Q: What does PBEsol at r²SCAN's lattice give for the (O_i–F_i) defect complex in zinc-blende SiGe (F-43m) (alloy with long-range order, defect charge +1, defect symmetry Cs)?
A: The bond length r(O–Si) at the defect centre (64-site cell, one-point Brillouin-zone sampling) is 1.625 angstrom and the bond length r(F–Si) at the defect centre (64-site cell, one-point Brillouin-zone sampling) is 1.688 angstrom.